Crystal & Space group & Functional & Remark & Magnetization M [Bohr magnetons per atom] \\
\hline
Fe₂InO₄ & #12 & r2SCAN & - & 0.00 \\
Th₂AuGa₃ & #187 & r2SCAN & - & 0.00 \\
La23AgAl72 & P-6m2 & PBEsol & - & 0.00 \\
HgCdO2 & C2/m & HSE06+D3 & - & 0.00 \\
BiSb₁₅Br₄₈ & #8 & HSE06+D3 & - & 0.00 \\
NaRhTe₂ & #164 & r2SCAN+rVV10 & - & 0.00 \\
Ce2CuGa3 & P3m1 & r2SCAN & the magnetic order is undecided & 0.00 \\
1T-TaSe₂ & #164 & vdW-DF-cx & - & 0.00 \\
Ta₅Si₃N & #193 & r2SCAN & - & 0.00 \\
NaRe₃As₂ & #12 & r2SCAN & - & 0.00 \\
Ag₂HgSe₂ & #14 & r2SCAN & - & 0.00 \\
tuite (Ca₃(PO₄)₂) & - & r2SCAN & - & 0.00 \\
BaAgP & P63/mmc & r2SCAN & - & 0.00 \\
BaAg₃Cd₂ & #191 & r2SCAN & - & 0.00 \\
Cu₂B₂SeS₃ & #5 & r2SCAN & - & 0.00 \\
Zr10Sn3Bi3 & P-62m & r2SCAN+rVV10 & - & 0.00 \\